Calculated properties

GGA-PBEsol run on GaTaO4 in P1 (remark: doubtful: it includes the strain energy of another functional's geometry) finished: configurational energy (P3121 ordering taken as zero) = -44.00 meV atom⁻¹